Calculations on RuTi4 (11-20) in R-3m (8.8 Å thick) with r2SCAN+SOC (remark: doubtful: it includes the strain energy of another functional's geometry) yield an E_surf of 2.20 J m⁻².
With optB88-vdW, we obtain for Hf4NbZn5 (101) in P4/mmm (9.8 Å thick) (remark: doubtful: it includes the strain energy of another functional's geometry) an E_surf of 1.91 J m⁻².
With EAM (force field), we obtain for CoNi4Pt2 (11-20) in R3m (3.9 Å thick) an E_surf of 2.43 J m⁻².
With r2SCAN+D3(BJ)+SOC, we obtain for Cu2GePd6 (10-10) in P-62m (18.8 Å thick) (remark: doubtful: it includes the strain energy of another functional's geometry) an E_surf of 1.98 J m⁻².
Calculations on B2CLu (010) in Pbam (13.5 Å thick) with HISS (remark: doubtful: it includes the strain energy of another functional's geometry) yield an E_surf of 3.26 J m⁻².
With PBEsol+D3(BJ), we obtain for GaInNa2Se4 (100) in I-4 (16.8 Å thick) (remark: doubtful: it includes the strain energy of another functional's geometry) an E_surf of 0.61 J m⁻².
With LDA, we obtain for the (101) surface of RhSn2 in I4/mcm (10.6 Å film) (remark: doubtful: it includes the strain energy of another functional's geometry) an E_surf of 1.17 J m⁻².
Calculations on the (100) surface of TiAgIn in C2/m (7.1 Å film) with r2SCAN yield an E_surf of 1.21 J m⁻².